First-principles data

* Sc4HfTiIr6 (C2/m): DFT (r2SCAN) (remark: without LO-TO splitting) maximum zone-center phonon frequency (no LO-TO splitting) 294 cm-1
* TaNbRu (I4mm): DFT (PBEsol) (remark: without LO-TO splitting) maximum zone-center phonon frequency (no LO-TO splitting) 238 cm-1
* YSc4InN6 (P3m1): PET-OMAD-S (machine-learned potential) (remark: without LO-TO splitting) maximum zone-center phonon frequency (no LO-TO splitting) 635 cm-1
* Ta2WN3 (Amm2): DFT (PBEsol) (remark: without LO-TO splitting) maximum zone-center phonon frequency (no LO-TO splitting) 599 cm-1
* Ru3Rh2Pt (P3m1): DFT (PBEsol) (remark: without LO-TO splitting) maximum zone-center phonon frequency (no LO-TO splitting) 239 cm-1
* KNaCa2Br6 (R3): hybrid DFT (HSE06) (remark: without LO-TO splitting) maximum zone-center phonon frequency (no LO-TO splitting) 198 cm-1
* Cu2CdGeSe3Te (Cm): MACE-MPA-0 (machine-learned potential) (remark: without LO-TO splitting) maximum zone-center phonon frequency (no LO-TO splitting) 225 cm-1
* Rh5Pt (Cmmm): SevenNet-0 (machine-learned potential) (remark: without LO-TO splitting) maximum zone-center phonon frequency (no LO-TO splitting) 205 cm-1
* double perovskite Ba2ScTaO6: PET-MAD-S 1.6 (machine-learned potential) (remark: without LO-TO splitting) maximum zone-center phonon frequency (no LO-TO splitting) 792 cm-1
* YInS2 (R-3m), in the ScInS2 lattice: DFT (r2SCAN) (remark: without LO-TO splitting) maximum zone-center phonon frequency (no LO-TO splitting) 292 cm-1
* Cs2Li2SeTe (P4mm): DFT (r2SCAN) (remark: without LO-TO splitting) maximum zone-center phonon frequency (no LO-TO splitting) 326 cm-1
* CrC (chromium monocarbide) (Fm-3m), (110)-plane biaxial strain: +1.6%, cell clamped out of plane: SOGGA (remark: without LO-TO splitting) maximum zone-center phonon frequency (no LO-TO splitting) 493 cm-1
* Ag3AuTeSe (R3): hybrid DFT (HSE06) (remark: without LO-TO splitting) maximum zone-center phonon frequency (no LO-TO splitting) 201 cm-1
* Mg2SnGeAs4 (I-4): WC (remark: without LO-TO splitting) maximum zone-center phonon frequency (no LO-TO splitting) 298 cm-1
* ReB2 (rhenium diboride) (R-3m): PET-OMAD-S (machine-learned potential) (remark: without LO-TO splitting) maximum zone-center phonon frequency (no LO-TO splitting) 931 cm-1
* Hg3ZnSeTe3 (Pmm2), biaxially strained by +1.6% in the (001) plane: GAM (remark: without LO-TO splitting) maximum zone-center phonon frequency (no LO-TO splitting) 142 cm-1